Simulation summary

DFT-PBEsol gives a (001)-oriented surface of orthorhombic dicalcium cuprate [Immm] (slab thickness = 6.0 Å) a vacuum work function of 2.65 eV.

DFT (LDA) gives a slab cut parallel to the (111) plane of ScPt3 (~9 Å thick, outermost Sc replaced by Zn) a vacuum work function of 5.39 eV.

DFT-PBEsol gives a (10-10)-oriented surface of trigonal TiMoN2 [P-3m1] (slab thickness = 4.9 Å) a vacuum work function of 4.38 eV.

DFT (LDA) gives a slab cut parallel to the (001) plane of Cu3Al2 (film thickness ca. 10 Å, Miller indices {103} in the underlying tetragonal lattice, Co substitution at the outermost Al positions) a vacuum work function of 4.90 eV.